Simulation summary

Compound & Space group & Case & Method & Remark & Activation energy for Ru-vacancy-mediated diffusion at equilibrium under Ru-rich conditions, referenced to the most stable site [eV] & Activation energy for Ru-vacancy-mediated diffusion at equilibrium under Ti-rich conditions, referenced to the most stable site [eV] \\
\hline
RuTi & #221 & Ta dissolved, rich limits from the elemental reference phases or the onset of spontaneous vacancy formation, neglecting secondary compound phases & PBEsol on r2SCAN geometries & the same calculation in r2SCAN missed its lab check; this route is in doubt & 9.51 & 5.37 \\